formula & case & theory & Si-Si distance (bond to the leaving group) [Å] & magnitude of the imaginary frequency [cm-1] & Si-O distance (forming bond) [Å] & angle between the forming bond and the bond to the leaving group [degrees] \\
\hline
transition state in the aqueous cleavage of the Si-Si bond of SiH(OSiH3)(SiH3)-SiH3 (a cluster model of silicon's native oxide) by acid hydrolysis with H3O⁺ & 3 further explicit waters, etchant at 1 mol/L, direct path with no adduct; at this point: Si-O forms, Si-Si breaks and 2 H transfers & B3LYP-D4/C-PCM & 3.124 & 227 & 1.807 & 172 \\